Computed values

Formula & Space group & Method & Mean linear thermal expansion at 300 K [ppm/K] & Fully quasi harmonic thermal expansion at 300 K [ppm/K] & Electrons part of thermal expansion [ppm/K] & Mean Gruneisen parameter at 300 K & Thermal pressure at 300 K [MPa/K] & Zero point swelling [% of volume] \\
\hline
Ba$_2$MnZn$_2$As$_2$O$_2$ & I4/mmm & r2SCAN meta-GGA & 15.8 & 18.0 & -0.1 & 1.48 & 3.0 & 0.54 \\